{"formula": "Zn₂SeS", "sg": "P3m1", "case": "(112̄0) surface, 7.8 Å thick", "xc": "PBE0+D3(BJ)-ATM", "ionization potential [eV]": 6.97}
{"formula": "InAl₂P₂As", "sg": "P3m1", "case": "(112̄0) surface, 8.0 Å thick", "xc": "DFT (LDA)", "remark": "doubtful: it includes the strain energy of another functional's geometry", "γ_surf [J/m2]": 0.88}